Calculated properties

At the PBEsol level, BiGaMg4 (11-20) (R-3m) (7.0 Å thick film) shows a density of states within about 0.2 eV of the Fermi level of 0.500 states/eV per atom.

Experiment gives Fe0.5Ni0.5 (alloy, Fm-3m) an ordered moment of 2.54 μB (single crystal, for Fe, 300 K, disordered, neutron scattering). At the PBE level, FeNi (P-6m2) shows a density of states within about 0.2 eV of the Fermi level of 0.875 states/eV per atom, a mean Fermi velocity of 3.344 10⁵ m/s, a spin polarisation near the Fermi level of -59.07 % and a largest spin moment on one atom of 2.513 μB.

According to PBEsol, GeSn (F-43m) (remark: doubtful) has a density of states within about 0.2 eV of the Fermi level of 0.066 states/eV per atom.

At the LDA (VWN) level, a (0001) film of Ir2Ni (about 13 Å thick ({111} on the underlying cubic axes)) shows a density of states within about 0.2 eV of the Fermi level of 1.670 states/eV per atom and a largest spin moment on one atom of 0.000 μB.

According to PBE, a sheet of NbPtS6Sn (Cm) (number of layers: 1) has a density of states within about 0.2 eV of the Fermi level of 0.356 states/eV per atom.

According to LDA, the (101) facet of khatyrkite (Al2Cu) (5.6 Å thick film) has a density of states within about 0.2 eV of the Fermi level of 0.309 states/eV per atom.

According to PBE, MnSiY (100) (P4/nmm) (9.7 Å thick film) has a density of states within about 0.2 eV of the Fermi level of 0.813 states/eV per atom, a spin polarisation near the Fermi level of -10.82 % and a largest spin moment on one atom of 2.521 μB.

According to PBE, InBP2 (P3m1) has a density of states within about 0.2 eV of the Fermi level of 0.120 states/eV per atom.

According to LDA, a (101) film of cobalt distannide (around 8 Å in thickness) has a density of states within about 0.2 eV of the Fermi level of 0.705 states/eV per atom.

At the PBE level, Al2CNTi4 (10-10) (P-3m1) (7.8 Å thick film) shows a density of states within about 0.2 eV of the Fermi level of 0.721 states/eV per atom.

According to PBE, NiCuAl3 (P3m1) has a density of states within about 0.2 eV of the Fermi level of 0.199 states/eV per atom.

At the revPBE level, the (111) surface of CaCd3 (Pm-3m) (10.5 Å film) shows a density of states within about 0.2 eV of the Fermi level of 0.661 states/eV per atom.

According to LDA, FeMoP (001) (Pnma) (13.3 Å thick film) (remark: doubtful) has a density of states within about 0.2 eV of the Fermi level of 1.021 states/eV per atom.

At the PBE level, a sheet of Bi2Te3-type In2Te3 (R-3m) (3 layers) (remark: doubtful) shows a density of states within about 0.2 eV of the Fermi level of 0.307 states/eV per atom.

According to PBEsol, GeTiY (P4/nmm) has a density of states within about 0.2 eV of the Fermi level of 1.062 states/eV per atom.

At the PBE level, C3Ta2V (10-10) (P-3m1) (8.1 Å thick film) shows a density of states within about 0.2 eV of the Fermi level of 0.430 states/eV per atom.